Calculated properties

Calculations on Rb3Dy2ErS6 (space group C2/m, no. 12) with r2SCAN+rVV10 shifted to the HSE06 gap yield a refractive index n (λ → ∞) of 2.15, an ε_∞ of 4.62, a refractive index at 589 nm of 2.25, a long-wavelength Δn of 0.084, a 589 nm birefringence of 0.106 and a ν_d of 16. With r2SCAN+rVV10 shifted to the HSE06 gap, we obtain for HoBr3 (holmium tribromide) (space group C2/m, no. 12) a refractive index n (λ → ∞) of 1.87, an ε_∞ of 3.49, a refractive index at 589 nm of 1.91, a long-wavelength Δn of 0.028, a 589 nm birefringence of 0.032 and a ν_d of 28. Calculations on YBiMg2O6 (space group R3, no. 146) with r2SCAN shifted to the HSE06 gap yield a refractive index n (λ → ∞) of 2.00, an ε_∞ of 4.02, a refractive index at 589 nm of 2.08, a long-wavelength Δn of 0.066, a 589 nm birefringence of 0.074 and a ν_d of 17. Calculations on RaIrCl6 (space group C2/c, no. 15) with r2SCAN+rVV10 shifted to the HSE06 gap yield a refractive index n (λ → ∞) of 2.22, an ε_∞ of 4.92, a refractive index at 589 nm of 2.18, a long-wavelength Δn of 0.463, a 589 nm birefringence of 0.471 and a photon energy hν at the 1 per micron onset of direct absorption of 1.34 eV. With r2SCAN+rVV10 shifted to the HSE06 gap, we obtain for NaNbCl6 (sodium hexachloroniobate(V)) (space group P21/c, no. 14) a refractive index n (λ → ∞) of 2.02, an ε_∞ of 4.08, a refractive index at 589 nm of 2.14, a long-wavelength Δn of 0.043, a 589 nm birefringence of 0.060 and a ν_d of 11. Calculations on Tl2ZrF6 (space group P42/mnm) with r2SCAN shifted to the HSE06 gap yield a refractive index n (λ → ∞) of 1.62, an ε_∞ of 2.64, a refractive index at 589 nm of 1.65, a long-wavelength Δn of 0.026, a 589 nm birefringence of 0.028 and a ν_d of 35. With r2SCAN shifted to the HSE06 gap, we obtain for PrSc(BO3)2 (space group R-3, no. 148) a refractive index n (λ → ∞) of 1.79, an ε_∞ of 3.21, a refractive index at 589 nm of 1.81, a long-wavelength Δn of 0.060, a 589 nm birefringence of 0.062 and a ν_d of 53. Calculations on HfF4 (hafnium fluoride) (space group P42/m, no. 84) with r2SCAN shifted to the HSE06 gap yield a refractive index n (λ → ∞) of 1.59, an ε_∞ of 2.52, a refractive index at 589 nm of 1.60, a long-wavelength Δn of 0.004, a 589 nm birefringence of 0.005 and a ν_d of 93. Experiment gives HfF4 (C2/c) a size of the birefringence of 0.04 (at 589 nm).